DFT results

Q: What does r2SCAN give for the (1-11) surface of Zr3(AsO4)4(O2)2 in P-1 (ending in O (out of 3 O) over 2 O (out of 3 O) and O)?
A: The vertical relaxation of surface oxygen (negative towards the centre of the slab) is -0.20 Å.

Q: What does r2SCAN give for a Pd2 Ta3(001) slab in I4/mmm, no. 139 (terminated by Pd over Ta)?
A: The vertical relaxation of surface palladium (negative towards the centre of the slab) is -0.03 Å.